Calculated properties

## non-crystalline InGaZnO4, Zn atom (bonded to 5 O; to 6 O without the defect; 2.58 Å from the defect) at an O vacancy (charge 0; the missing O was bonded to 1 In, 1 Ga and 2 Zn; nearest metals Ga at 1.5 Å, Zn at 1.7 Å, In at 2.3 Å, Zn at 2.6 Å and Zn at 3.3 Å)
r2SCAN results
remark: not checked against measurements; a learned potential made the glass; with the core hole its sign may differ
initial-state Zn 1s binding-energy shift (relative to its element's mean in the defect-free film): -0.15 eV
initial-state Zn 1s binding-energy shift (relative to the same atom without the defect): -0.03 eV